DFT results

Calculations on a sheet of Zr2TiSnS8 with vdW-DF-C09 yield a hole mass (harmonic mean over directions) of 0.330 m_e.
With r2SCAN, we obtain for a (001)-oriented surface of rocksalt zirconium monocarbide [Fm-3m, cubic] (7.0 Å film) a work function of 3.72 eV. In the lab, ZrC (Fm-3m) shows a work function of 3.8 eV.